Task: estimate the LAK result for a neutral hydrogen interstitial defect (H$_\text{i}$) in SnTiCd$_2$O$_6$ (R3) (40-atom supercell).
Answer: computed widest gap near the Fermi level 2.971 eV and computed gap between filled and empty levels 0.000 eV

Task: estimate the revPBE result for L12 PtCu$_3$.
Answer: elastic Debye temperature 285.1 K

Task: estimate the r2SCAN result for Y substituting for Hf in HfIr3 (Pm-3m) (1 in 8).
Answer: lattice constant a 3.954 Å, mean distance from the doped site to its 12 nearest neighbours 2.844 Å and change in volume per atom 0.866 %

Task: estimate the PBE+D3(BJ) result for HfZrCl8 (P2) (remark: doubtful).
Answer: mean electron mass 6.59 electron masses